First-principles data

With PBEsol, we obtain for KLi4CuO2Se (space group P4/mmm) a C13 of 15.51 GPa, a C33 of 132.4 GPa, a C44 of 10.47 GPa and a polycrystalline Poisson's ratio ν (Hill average) of 0.308.
Calculations on Hf2CSb (space group R-3m) with PBEsol yield a C13 of 111.9 GPa, a C33 of 230.0 GPa, a C44 of 53.97 GPa, a polarization-averaged intraband plasma energy of 5.277 eV, an intraband plasma frequency ωp (E ∥ ab) of 6.090 eV and a c-axis Drude plasma frequency of 3.060 eV.